crystal & space group & case & functional & remark & result \\
\hline
o-HfO₂ & Pca2₁ & defect pair of N substituting for O and F substituting for O, minimum-energy configuration at every charge state & HSE06 hybrid DFT & the supercell may bias an open shell's anisotropy; not checked against measurements & slope of the formation energy with tensile biaxial strain in the (001) plane (charge +1, Fermi level at the valence band top) -38 meV/%; slope of the formation energy with tensile strain under uniaxial stress along [100] (charge +1, Fermi level at the valence band top) -28 meV/% \\
InGaZnO4 & P2/m & interstitial N, with its cations ordered, in its lowest form at each charge & DD-r2SCAN & the supercell may bias an open shell's anisotropy; not checked against measurements & slope of the formation energy with tensile biaxial strain in the (001) plane (charge +2, Fermi level at the valence band top) 36 meV/%; slope of the formation energy with tensile strain under uniaxial stress along [100] (charge +2, Fermi level at the valence band top) -85 meV/% \\